Crystal, Symmetry, Functional, Calculated minimum direct band gap [eV]
BeB2C2, "Pmmn, No. 59", HSE06, 1.65
BaCu2O3, "I41/amd, No. 141", HSE06, 2.73
ZrTiO3, "Pbca, No. 61", r²SCAN+U, 1.07
CsLiCo2Si4O10F2, C2/m, r²SCAN+U+rVV10, 3.72